First-principles data

HSE06 hybrid DFT predicts that Sn on Ga's site next to a vacancy of Ga in wurtzite GaN (P63mc) (charge -1, spin 1/2, about C1 symmetry, nucleus: Ga with 4 N at 1.92 to 1.95 Å, 1.93 Å from the atom with the most spin) (remark: the isotropic part lacks core polarization) has an A_iso(⁶⁹Ga) of -97.2 MHz and a b(⁶⁹Ga) (axial hf term, A∥ = a + 2b) of 3.20 MHz.